r2SCAN meta-GGA run on a-In–Ga–Zn–O with cation ratio In:Ga:Zn = 2:1:3, O atom (bonded to 2 In and 2 Zn at 2.05 to 2.16 Å), no defects, quench #4 (remark: such values missed their lab check; a learned potential made the glass) finished: quadrupole coupling C_Q of ¹⁷O = 1.34 MHz, field-gradient asymmetry η = 0.33
r2SCAN meta-GGA run on low-density non-crystalline InGaZnO₄ (mass density 5.53 g/cm³), O atom (bonded to 1 In and 2 Ga; 2.84 Å from the defect) at interstitial H (charge +1; as a hydroxyl; nearest metals In at 2.7 Å, In at 2.8 Å, In at 3.0 Å, Ga at 3.2 Å and Ga at 3.3 Å) (remark: such values missed their lab check; a learned potential made the glass; includes a lasting rearrangement of the glass) finished: quadrupole coupling C_Q of ¹⁷O = 5.22 MHz, field-gradient asymmetry η = 0.37
HSE06 on r2SCAN geometries run on amorphous oxide of In and Zn in the atomic ratio 5:1, O atom (bonded to 4 In; 2.80 Å from the defect) at interstitial H (charge +1; as a hydroxyl; nearest metals Zn at 2.4 Å, In at 2.6 Å, In at 2.7 Å, In at 2.8 Å and Zn at 2.8 Å) (remark: such values missed their lab check; a learned potential made the glass) finished: quadrupole coupling C_Q of ¹⁷O = 4.07 MHz
HSE06 on r2SCAN geometries run on a-In–Ga–Zn–O with cation ratio In:Ga:Zn = 3:2:1, O atom (bonded to 2 In and 1 Ga; 3.81 Å from the defect) at interstitial H (charge +1; as a hydroxyl; nearest metals Ga at 2.4 Å, In at 2.6 Å, Ga at 2.7 Å, Ga at 3.1 Å and Ga at 3.2 Å) (remark: such values missed their lab check; a learned potential made the glass; includes a lasting rearrangement of the glass) finished: quadrupole coupling C_Q of ¹⁷O = 4.69 MHz
LAK on r2SCAN geometries run on amorphous oxide of In and Zn in the atomic ratio 1:2, O atom (bonded to 2 In and 2 Zn; to 2 In and 1 Zn without the defect; 3.03 Å from the defect) at an O vacancy (charge +2; the missing O was bonded to 2 In and 2 Zn; nearest metals Zn at 1.9 Å, In at 1.9 Å, Zn at 2.0 Å, In at 2.5 Å and Zn at 3.0 Å) (remark: such values missed their lab check; a learned potential made the glass) finished: quadrupole coupling C_Q of ¹⁷O = -2.81 MHz
r2SCAN meta-GGA run on amorphous In-Ga oxide (In:Ga = 2:1), O atom (bonded to 3 In and 1 Ga at 1.84 to 2.51 Å), defect-free, quenched sample 8 (remark: such values missed their lab check; a learned potential made the glass) finished: quadrupole coupling C_Q of ¹⁷O = -3.19 MHz, field-gradient asymmetry η = 0.68
LAK on r2SCAN geometries run on amorphous Ga-Zn oxide (Ga:Zn = 1:1), O atom (bonded to 3 Ga; 2.89 Å from the defect) at an O vacancy holding one H (charge +1; as H on metal; the missing O was bonded to 2 Ga and 1 Zn; nearest metals Ga at 1.8 Å, Zn at 2.0 Å, Ga at 2.8 Å, Ga at 3.5 Å and Ga at 3.6 Å) (remark: such values missed their lab check; a learned potential made the glass) finished: quadrupole coupling C_Q of ¹⁷O = 4.94 MHz
r2SCAN meta-GGA run on amorphous In-Ga-Zn oxide (In:Ga:Zn = 1:4:1), O atom (bonded to 2 In and 1 Ga at 1.94 to 2.12 Å), defect-free, quenched sample 5 (remark: such values missed their lab check; a learned potential made the glass) finished: quadrupole coupling C_Q of ¹⁷O = 3.72 MHz, field-gradient asymmetry η = 0.76
LAK on r2SCAN geometries run on a-In–Ga–Zn–O with cation ratio In:Ga:Zn = 1:3:6, O atom (bonded to 2 Ga and 1 Zn; 3.48 Å from the defect) at an O vacancy holding one H (charge +1; as H on metal; the missing O was bonded to 1 Ga and 3 Zn; nearest metals Zn at 1.7 Å, Zn at 2.1 Å, Ga at 2.7 Å, Zn at 2.7 Å and Ga at 3.5 Å) (remark: such values missed their lab check; a learned potential made the glass; the sign means little, as η is near 1) finished: quadrupole coupling C_Q of ¹⁷O = 4.06 MHz
r2SCAN meta-GGA run on amorphous oxide of In and Ga in the atomic ratio 1:5, O atom (bonded to 3 Ga; 3.05 Å from the defect) at interstitial H (charge -1; as a hydroxyl; nearest metals Ga at 2.3 Å, Ga at 2.5 Å, Ga at 2.6 Å, Ga at 2.7 Å and Ga at 2.7 Å) (remark: such values missed their lab check; a learned potential made the glass; metals trap two of the electrons, and in HSE06 such forms are almost never as stable as charge +1; includes a lasting rearrangement of the glass) finished: quadrupole coupling C_Q of ¹⁷O = 6.19 MHz, field-gradient asymmetry η = 0.34
r2SCAN meta-GGA run on amorphous Ga-Zn oxide (Ga:Zn = 1:2), O atom (bonded to 2 Ga and 2 Zn; 3.91 Å from the defect) at an O vacancy (charge +2; the missing O was bonded to 1 Ga and 2 Zn; nearest metals Zn at 1.8 Å, Ga at 1.9 Å, Zn at 2.2 Å, Ga at 3.1 Å and Zn at 3.4 Å) (remark: such values missed their lab check; a learned potential made the glass; includes a lasting rearrangement of the glass) finished: quadrupole coupling C_Q of ¹⁷O = -2.75 MHz, field-gradient asymmetry η = 0.60
HSE06 on r2SCAN geometries run on a-In–Ga–Zn–O with cation ratio In:Ga:Zn = 1:2:1, O atom (bonded to 1 In and 2 Ga at 1.83 to 2.14 Å) (the higher in coupling of 2 such), no defects, quench #6 (remark: such values missed their lab check; a learned potential made the glass) finished: quadrupole coupling C_Q of ¹⁷O = 5.01 MHz
HSE06 on r2SCAN geometries run on amorphous form of Ga₂O₃, O atom (bonded to 3 Ga; to 2 Ga without the defect; 3.14 Å from the defect) at an O vacancy (charge 0; the missing O was bonded to 3 Ga; nearest metals Ga at 1.4 Å, Ga at 1.7 Å, Ga at 2.3 Å, Ga at 3.0 Å and Ga at 3.6 Å) (remark: such values missed their lab check; a learned potential made the glass) finished: quadrupole coupling C_Q of ¹⁷O = 5.10 MHz
HSE06 on r2SCAN geometries run on amorphous oxide of Ga and Zn in the atomic ratio 5:1, O atom (bonded to 2 Ga and 1 Zn; 3.76 Å from the defect) at an O vacancy (charge 0; the missing O was bonded to 3 Ga; nearest metals Ga at 1.5 Å, Ga at 1.6 Å, Ga at 2.8 Å, Ga at 3.1 Å and Ga at 3.7 Å) (remark: such values missed their lab check; a learned potential made the glass) finished: quadrupole coupling C_Q of ¹⁷O = 4.88 MHz
LAK on r2SCAN geometries run on amorphous oxide of Ga and Zn in the atomic ratio 1:5, O atom (bonded to 4 Zn; 2.75 Å from the defect) at interstitial H (charge -1; as H on metal; nearest metals Zn at 1.6 Å, Zn at 1.7 Å, Ga at 3.3 Å, Zn at 3.4 Å and Zn at 3.5 Å) (remark: such values missed their lab check; a learned potential made the glass; usually not the lowest form at this charge; includes a lasting rearrangement of the glass) finished: quadrupole coupling C_Q of ¹⁷O = -1.86 MHz
LAK on r2SCAN geometries run on a-In–Ga–Zn–O with cation ratio In:Ga:Zn = 1:3:2, O atom (bonded to 1 In, 2 Ga and 1 Zn; 2.17 Å from the defect) at an O vacancy holding two H (charge +2; as one H on metal and a hydroxyl; the missing O was bonded to 2 Ga and 2 Zn; nearest metals Zn at 1.5 Å, Ga at 1.9 Å, Zn at 2.2 Å, Ga at 2.3 Å and Ga at 3.3 Å) (remark: such values missed their lab check; a learned potential made the glass) finished: quadrupole coupling C_Q of ¹⁷O = 4.53 MHz
r2SCAN meta-GGA run on amorphous oxide of In and Zn in the atomic ratio 1:5, O atom (bonded to 4 Zn; 2.93 Å from the defect) at an O vacancy holding two H (charge +2; as one H on metal and a hydroxyl; the missing O was bonded to 4 Zn; nearest metals Zn at 1.7 Å, Zn at 2.0 Å, Zn at 2.2 Å, Zn at 2.6 Å and In at 3.1 Å) (remark: such values missed their lab check; a learned potential made the glass; includes a lasting rearrangement of the glass; the sign means little, as η is near 1) finished: quadrupole coupling C_Q of ¹⁷O = 2.13 MHz, field-gradient asymmetry η = 0.93
r2SCAN meta-GGA run on a-In–Ga–Zn–O with cation ratio In:Ga:Zn = 3:1:1, O atom (bonded to 2 In and 1 Zn; 3.02 Å from the defect) at an O vacancy with one H 3.9 Å away (charge -1; as H on metal; the missing O was bonded to 2 In and 1 Zn; the metals nearest to the vacant site are Ga at 1.1 Å, Zn at 1.8 Å, Zn at 2.0 Å, In at 3.3 Å and Zn at 3.4 Å) (remark: such values missed their lab check; a learned potential made the glass; it may ionize in a larger cell; metals trap two of the electrons, and in HSE06 such forms are almost never as stable as charge +1; the sign means little, as η is near 1) finished: quadrupole coupling C_Q of ¹⁷O = -4.74 MHz, field-gradient asymmetry η = 0.99
HSE06 on r2SCAN geometries run on amorphous oxide of Ga and Zn in the atomic ratio 2:1, O atom (bonded to 2 Ga and 1 Zn at 1.85 to 1.96 Å), no defects, quench #4 (remark: such values missed their lab check; a learned potential made the glass) finished: quadrupole coupling C_Q of ¹⁷O = 5.43 MHz
HSE06 on r2SCAN geometries run on amorphous oxide of In and Ga in the atomic ratio 1:2, O atom (bonded to 3 Ga at 1.84 to 1.91 Å), no defects, quench #8 (remark: such values missed their lab check; a learned potential made the glass) finished: quadrupole coupling C_Q of ¹⁷O = 6.00 MHz
LAK on r2SCAN geometries run on a-In–Ga–Zn–O with cation ratio In:Ga:Zn = 2:3:1, O atom (bonded to 2 In and 2 Ga; 2.85 Å from the defect) at an O vacancy (charge 0; the missing O was bonded to 1 In and 2 Ga; nearest metals Ga at 1.6 Å, Ga at 1.6 Å, In at 2.3 Å, Ga at 3.5 Å and Ga at 3.8 Å) (remark: such values missed their lab check; a learned potential made the glass) finished: quadrupole coupling C_Q of ¹⁷O = -3.63 MHz
HSE06 on r2SCAN geometries run on amorphous form of In₂O₃, O atom (bonded to 4 In at 2.13 to 2.30 Å), no defects, quench #6 (remark: such values missed their lab check; a learned potential made the glass) finished: quadrupole coupling C_Q of ¹⁷O = 2.91 MHz
HSE06 on r2SCAN geometries run on amorphous In-Ga-Zn oxide (In:Ga:Zn = 2:1:2), O atom (bonded to 1 Ga and 3 Zn; 3.47 Å from the defect) at an O vacancy holding two H (charge +2; as one H on metal and a hydroxyl; the missing O was bonded to 2 In and 1 Zn; nearest metals In at 1.8 Å, Zn at 2.5 Å, Zn at 2.7 Å, In at 2.8 Å and Zn at 3.2 Å) (remark: such values missed their lab check; a learned potential made the glass; the structure isn't a minimum in HSE06; includes a lasting rearrangement of the glass) finished: quadrupole coupling C_Q of ¹⁷O = 2.55 MHz
HSE06 on r2SCAN geometries run on amorphous oxide of In and Ga in the atomic ratio 3:1, O atom (bonded to 3 In; 3.38 Å from the defect) at an O vacancy (charge 0; the missing O was bonded to 3 In and 1 Ga; nearest metals In at 1.8 Å, In at 2.0 Å, Ga at 2.1 Å, In at 2.7 Å and Ga at 3.7 Å) (remark: such values missed their lab check; a learned potential made the glass; it may ionize in a larger cell) finished: quadrupole coupling C_Q of ¹⁷O = 4.76 MHz
HSE06 on r2SCAN geometries run on amorphous oxide of In and Zn in the atomic ratio 2:1, O atom (bonded to 2 In and 2 Zn at 1.97 to 2.18 Å), no defects, quench #8 (remark: such values missed their lab check; a learned potential made the glass) finished: quadrupole coupling C_Q of ¹⁷O = 1.70 MHz
LAK on r2SCAN geometries run on a-In–Ga–Zn–O with cation ratio In:Ga:Zn = 2:1:1, O atom (neighbours Ga at 1.84 Å (which has 4 O), Zn at 1.88 Å (4 O), In at 2.23 Å (4 O); 3.18 Å from the defect) at an O vacancy holding one H (charge -1; as H on metal; the missing O was bonded to 2 In and 1 Ga; nearest metals In at 2.0 Å, In at 2.1 Å, Ga at 2.1 Å, Zn at 2.7 Å and Zn at 3.2 Å) (remark: such values missed their lab check; a learned potential made the glass; it may ionize in a larger cell; metals trap two of the electrons, and in HSE06 such forms are almost never as stable as charge +1) finished: quadrupole coupling C_Q of ¹⁷O = 4.18 MHz, field-gradient asymmetry η = 0.86
LAK on r2SCAN geometries run on a-In–Ga–Zn–O with cation ratio In:Ga:Zn = 5:1:6, O atom (bonded to 2 In and 2 Zn; to 1 In and 2 Zn without the defect; 3.12 Å from the defect) at an O vacancy with one H 2.7 Å away (charge -1; as H on metal; the missing O was bonded to 1 In, 1 Ga and 1 Zn; the metals nearest to the vacant site are Ga at 1.6 Å, Zn at 1.7 Å, In at 2.3 Å, Zn at 3.2 Å and Zn at 3.7 Å) (remark: such values missed their lab check; a learned potential made the glass; it may ionize in a larger cell; metals trap two of the electrons, and in HSE06 such forms are almost never as stable as charge +1) finished: quadrupole coupling C_Q of ¹⁷O = 2.70 MHz
HSE06 on r2SCAN geometries run on amorphous oxide of In and Zn in the atomic ratio 1:3, O atom (bonded to 1 In and 3 Zn; 3.60 Å from the defect) at an O vacancy with one H 3.5 Å away (charge -1; as H on metal; the missing O was bonded to 1 In and 3 Zn; the metals nearest to the vacant site are Zn at 1.5 Å, Zn at 2.0 Å, Zn at 2.1 Å, In at 2.1 Å and In at 3.5 Å) (remark: such values missed their lab check; a learned potential made the glass; it may ionize in a larger cell; metals trap two of the electrons, and in HSE06 such forms are almost never as stable as charge +1) finished: quadrupole coupling C_Q of ¹⁷O = 2.33 MHz
LAK on r2SCAN geometries run on a-In–Ga–Zn–O with cation ratio In:Ga:Zn = 4:2:3, O atom (bonded to 2 Ga and 1 Zn; to 2 Ga and 2 Zn without the defect; 2.44 Å from the defect) at an O vacancy with one H 3.7 Å away (charge -1; as H on metal; the missing O was bonded to 1 In, 1 Ga and 2 Zn; the metals nearest to the vacant site are Zn at 1.6 Å, In at 2.0 Å, In at 2.2 Å, Zn at 2.3 Å and Ga at 3.0 Å) (remark: such values missed their lab check; a learned potential made the glass; it may ionize in a larger cell; metals trap two of the electrons, and in HSE06 such forms are almost never as stable as charge +1) finished: quadrupole coupling C_Q of ¹⁷O = 4.44 MHz
LAK on r2SCAN geometries run on a-In–Ga–Zn–O with cation ratio In:Ga:Zn = 1:1:2, O atom (bonded to 2 In, 1 Ga and 1 Zn; 3.91 Å from the defect) at an O vacancy with one H 2.4 Å away (charge -1; as H on metal; the missing O was bonded to 1 In, 1 Ga and 2 Zn; the metals nearest to the vacant site are Zn at 1.5 Å, Zn at 1.6 Å, In at 2.0 Å, Ga at 3.0 Å and Ga at 3.6 Å) (remark: such values missed their lab check; a learned potential made the glass; it may ionize in a larger cell; metals trap two of the electrons, and in HSE06 such forms are almost never as stable as charge +1; includes a lasting rearrangement of the glass) finished: quadrupole coupling C_Q of ¹⁷O = 2.06 MHz
LAK on r2SCAN geometries run on amorphous oxide of In and Ga in the atomic ratio 1:1, O atom (bonded to 2 In and 1 Ga; 2.74 Å from the defect) at an O vacancy with one H 4.3 Å away (charge -1; as H on metal; the missing O was bonded to 1 In and 2 Ga; the metals nearest to the vacant site are Ga at 1.6 Å, Ga at 1.7 Å, In at 1.8 Å, Ga at 2.7 Å and Ga at 4.2 Å) (remark: such values missed their lab check; a learned potential made the glass; metals trap two of the electrons, and in HSE06 such forms are almost never as stable as charge +1) finished: quadrupole coupling C_Q of ¹⁷O = 3.99 MHz